the 180° domain wall on (100) in polar orthorhombic (Pca21) HfO2 (with the tetragonal pattern kept and the polar layers in register, at -2% biaxial strain across the polar axis) was studied in HSE06 on r2SCAN+rVV10 geometries (remark: not checked against measurements), where its calculated bandgap (of a single domain, on the supercell's k-mesh) equals 6.10 eV, its calculated bandgap (with the walls, on the supercell's k-mesh) equals 5.95 eV, its valence band maximum relative to that of a single domain equals 0.06 eV and its conduction band edge energy referenced to the single-domain conduction band edge equals -0.10 eV.
a polar o-phase (Pca21) Hf0.5Zr0.5O2 (110) film with 8 layers of metal ions and vacuum on both sides (Ps along c, interleaved Hf and Zr atomic layers, double-sided H2O adsorption, 3 per side per 37 Å² cell) was studied in r2SCAN+rVV10 (remark: not checked against measurements; sensitive to the arrangement of H; the k-mesh can miss a band edge), where its E_vac − E_VBM averaged over both surfaces equals 5.88 eV, its χ (mean of both faces) equals 1.17 eV and its calculated bandgap (counting any surface states) equals 4.72 eV.
Within HSE06 ΔSCF on r2SCAN+rVV10 geometries, an O atom (in C2H4O; bonded to C, and to Si of the surface; accepting an H bond from N) of reacted MeCHO (turned into C2H6NO (with NH2 from the slab, on Si)) on β-Si3N4(0001) with 6.0 NH2 and 6.0 NH per nm² (coverage 0.67 per nm²) (remark: not checked against measurements; other products may be lower) is found to have a core-level O 1s binding-energy shift (relative to O bonded to C in gaseous MeCHO) of -3.15 eV.
The etch step (*Ge)(*GeH)(*Si)Si(OH) + HF(g) + H2O(g) → (*Ge)(*GeH)SiF(OH) + *SiH + H2O(g) (HF breaking the Si-Si back bond, with H2O as the proton's relay) on Si0.5Ge0.5(100), with OH on each dimer's Si and H on its Ge, on alternate sides of the row (at the Si that starts bonded to O at 1.66, Si at 2.36, Ge at 2.40 and Ge at 2.47 Å, whose 2.36 Å bond breaks, 1.22 nm² cell) was studied in transition-state theory on rev-vdW-DF2//r2SCAN+rVV10 (remark: r2SCAN+rVV10 missed its lab check on barriers; one random arrangement of the alloy; other bonds change too), where its log10 of the rate constant in s⁻¹ for reaction from the adsorbed state at 25 °C equals -9.9, its log10 of the rate constant in s⁻¹ for reaction from the adsorbed state at 250 °C equals -0.5 and its log10 of the rate constant in s⁻¹ for reaction from the adsorbed state at 600 °C equals 4.6.